According to r2SCAN, triclinic Fe4PbSbO8 in P1 has a net magnetic moment of 0.00 μB/atom.
At the r2SCAN level, cubic U3SrK4O12 in Im-3m shows a net magnetic moment of 0.00 μB/atom.
According to r2SCAN, cubic SnNi2Li in F-43m has a net magnetic moment of 0.00 μB/atom.
At the r2SCAN level, cubic ZnNi2Si in Fm-3m shows a net magnetic moment of 0.00 μB/atom.
At the PBE level, orthorhombic Co2YB5C in Imm2 shows a net magnetic moment of 0.00 μB/atom.
According to r2SCAN, rhombohedral Ba2AsI in R-3m has a net magnetic moment of 0.00 μB/atom.
At the r2SCAN level, Ni3O4 in C2/m shows a net magnetic moment of 0.00 μB/atom.
At the r2SCAN level, hexagonal Sn5Mn6HfSb in P-6m2 shows a net magnetic moment of 0.00 μB/atom.